Formula & Symmetry & Method & Cell volume per atom [Å^3/atom] \\
\hline
Sc4MnCo6Si & P-3m1, no. 164 & r2SCAN+rVV10 & 14.0 \\